DFT results

DD-PBE0 on HSE06 geometries predicts that the H_i defect in GaAs (charge 0, spin 1/2, about C3v symmetry, nucleus: As with 1 H at 1.71 Å and 3 Ga at 2.42 Å, with the most spin) (remark: this charge is never the stable one) has a quadrupole coupling eQVzz/h of ⁷⁵As of 76.2 MHz and a net spin on the atom (in its Voronoi cell) of 0.305 electrons.